Calculations on PbSiGeSn (space group No. 25) with PW91 yield a density of states within about 0.4 eV of the Fermi energy of 0.084 states/eV per atom.

Calculations on MgO(110) (space group No. 225) (4.5 Å thick film) with DFT (PBEsol) yield an ionisation energy of 4.47 eV. In the lab, MgO (Fm-3m) shows an ionisation energy of 6.7 eV (MIES).